According to r2SCAN+rVV10 with HSE06 band edges, Immm Na2PtO2(011) with a Fm-3m Al(111) overlayer (remark: this method failed a lab check: a barrier's change between two metals on one substrate) has an electron barrier height of 1.96 eV and a hole barrier height of 1.23 eV.

At the r2SCAN+rVV10 with HSE06 band edges level, F-43m AlSb(110) deposited on Pnma GdGaO3(100) (remark: 4f levels left out) shows a valence band lineup (AlSb measured from GdGaO3) of 3.19 eV and a conduction band lineup (AlSb measured from GdGaO3) of -1.08 eV.

According to HSE06+SOC, the Cd0.8125Zn0.1875Se/Hg0.125Zn0.3125Cd0.125Mg0.4375Se heterojunction (substrate: InP(001)) has a conduction band lineup (Hg0.125Zn0.3125Cd0.125Mg0.4375Se measured from Cd0.8125Zn0.1875Se) of 0.435 eV, a valence band lineup (Cd0.8125Zn0.1875Se measured from Hg0.125Zn0.3125Cd0.125Mg0.4375Se) of 0.276 eV, a calculated bandgap of Cd0.8125Zn0.1875Se of 1.46 eV and a calculated bandgap of Hg0.125Zn0.3125Cd0.125Mg0.4375Se of 2.17 eV.

According to r2SCAN+rVV10, P21/c La2SiO5(10-1) on Fd-3m Gd2Ti2O7(110) has an interface separation energy of 1.20 J/m^2, a minimum interfacial distance of 1.94 Å and an interface dipole potential step ΔV of -0.330 eV.

According to r²SCAN, Sm on top of InP(001) has an interfacial energy of -3.92 J/m^2.

According to r2SCAN+rVV10 with HSE06 band edges, Pnnm FeAs2(101) deposited on P-4m2 AlInP2(100) [zincblende (110)] has a valence band lineup (FeAs2 measured from AlInP2) of 0.298 eV and a conduction band lineup (FeAs2 measured from AlInP2) of -0.565 eV.

According to r2SCAN+rVV10 with HSE06 band edges, P4mm PbTiO3(100) with a Pm-3m BaMoO3(100) overlayer (remark: this method failed a lab check: a barrier's change between two metals on one substrate) has an electron barrier height of 0.573 eV and a hole barrier height of 2.28 eV.

According to r2SCAN+rVV10 with HSE06 band edges, W(100)/single-layer WS2 (remark: this method failed a lab check: a barrier's change between two contacts, against spectra) has an electron barrier height of 0.759 eV and a hole barrier height of 1.31 eV.

According to r2SCAN+rVV10 with HSE06 band edges, P6_3/mmc MoS2(0001) deposited on Fm-3m GeTe(111) has a valence band lineup (MoS2 measured from GeTe) of -1.15 eV and a conduction band lineup (MoS2 measured from GeTe) of 0.0195 eV.

At the HSE06+SOC level, the Ga0.375Al0.625N/Ga0.5Al0.5N heterojunction (substrate: GaN(10−10)) shows a conduction band lineup (Ga0.5Al0.5N measured from Ga0.375Al0.625N) of -0.145 eV, a calculated bandgap of Ga0.375Al0.625N of 4.29 eV and a calculated bandgap of Ga0.5Al0.5N of 3.98 eV.

At the r²SCAN level, PtGa2 on top of ZnTe(001) shows an interfacial energy of 0.754 J/m^2.

According to r2SCAN+rVV10, Fm-3m ZrO2(110) on R-3c RhF3(10-14) has an interface separation energy of 3.17 J/m^2, a minimum interfacial distance of 2.02 Å and an interface dipole potential step ΔV of -2.83 eV.

According to HSE06+SOC, the InP0.3125As0.6875/GaSb0.75As0.25 heterojunction (substrate: InP(001)) has a conduction band lineup (GaSb0.75As0.25 measured from InP0.3125As0.6875) of 0.638 eV, a valence band lineup (InP0.3125As0.6875 measured from GaSb0.75As0.25) of -0.634 eV, a calculated bandgap of InP0.3125As0.6875 of 0.631 eV and a calculated bandgap of GaSb0.75As0.25 of 0.634 eV.

At the r2SCAN+rVV10 level, ZrC(100)/single-layer MoSe2 shows a work of adhesion W_adh for rigid separation of 0.574 J/m^2, an equilibrium interlayer distance deq of 3.14 Å, a work function Φ of the contact of 4.01 eV and a change in vacuum level upon adsorption of the 2D material of 0.152 eV.

At the r2SCAN+rVV10 with HSE06 band edges level, Fm-3m PbS(110) with a P2_1/m Nb2Se3(10-1) overlayer (remark: this method failed a lab check: a barrier's change between two metals on one substrate) shows a hole barrier height of 0.142 eV.

At the r2SCAN+rVV10 level, Fm-3m Ag(110) grown on Pnma YAlO3(100) shows a minimum interfacial distance of 2.23 Å and an interface dipole potential step ΔV of 0.326 eV.

According to r2SCAN+rVV10, Fm-3m HoTe(100) grown on Pm-3m ZrRh3(100) has an interface separation energy of 3.11 J/m^2, a minimum interfacial distance of 2.50 Å and a Φ(HoTe) − Φ(ZrRh3) of -1.55 eV.

At the r2SCAN+rVV10 with HSE06 band edges level, Fd-3m MgAl2O4(100) deposited on P-3m1 CaMg2Sb2(0001) shows a valence band lineup (MgAl2O4 measured from CaMg2Sb2) of -5.07 eV and a conduction band lineup (MgAl2O4 measured from CaMg2Sb2) of 1.02 eV.

At the r2SCAN+rVV10 level, P63/mmc Nb2AlC(0001) on P-4m2 InGaAs2(100) [zincblende (110)] shows a minimum interfacial distance of 2.53 Å and an interface dipole potential step ΔV of 0.478 eV.

At the r2SCAN+rVV10 level, TiAl(101) on HfO2(101) (tetragonal zirconia structure) shows an interlayer distance at the interface of 1.17 Å.

At the r2SCAN+rVV10 level, Cmcm LaRh(010) grown on F-43m CdS(110) (remark: this method failed a lab check: work of separation) shows an interface separation energy of 1.43 J/m^2.

According to r2SCAN+rVV10 with HSE06 band edges, F-43m GaP(100) deposited on Fd-3m La2Sn2O7(100) has a valence band lineup (GaP measured from La2Sn2O7) of 2.82 eV and a conduction band lineup (GaP measured from La2Sn2O7) of 0.591 eV.

According to r2SCAN+rVV10, Fm-3m BaS(100) grown on Fd-3m C(100) has an interface separation energy of 0.800 J/m^2 and a minimum interfacial distance of 1.75 Å.

At the r2SCAN+rVV10 with HSE06 band edges level, Ima2 Ba2In2O5(100) on F-43m AlAs(110) shows a valence band lineup (Ba2In2O5 measured from AlAs) of -0.953 eV and a conduction band lineup (Ba2In2O5 measured from AlAs) of -0.753 eV.